DFT results

| Compound | Symmetry | Case | Functional | Remark | Formation energy [eV] |
|---|---|---|---|---|---|
| In5AsSb4 | C2/m | neutral In-on-Sb antisite (site 1 of 2), 30-atom cell, from the pure elements | SOGGA | doubtful: it includes the strain energy of another functional's geometry | 0.05 |
| CaB12Sn | Fm-3m | neutral Sn interstitial, 56-atom cell, from the pure elements | r2SCAN | - | 5.67 |
| SrSnS2 | Pmn21 | neutral Sn vacancy, 32-atom cell, from the pure elements | PBEsol | - | 1.12 |
| Au5Pt4 | I4/mmm | neutral H in an interstitial position, in the platinum-rich limit, using a cell of 27 atoms | SG4 | doubtful: it includes the strain energy of another functional's geometry | 0.03 |
| Zr2Ti4C5 | R-3m | neutral missing C atom (5-fold site), vs. pure elements, 33 atoms/cell | HSE06 | doubtful: it includes the strain energy of another functional's geometry | 2.59 |
| LaLiC2O6 | C2/c | neutral Li antisite on the La site, vs. pure elements, 40 atoms/cell | PBEsol+D3(BJ) | doubtful: it includes the strain energy of another functional's geometry | 9.29 |
| ZrHf4C4N | R3m | neutral interstitial N, vs. pure elements, 40 atoms/cell | r2SCAN+SOC | doubtful: it includes the strain energy of another functional's geometry | 2.37 |
| CsKCd2P2 | P-3m1 | neutral Cs vacancy, 24-atom cell, from the pure elements | MACE-MPA-0 (machine-learned potential) | - | 1.13 |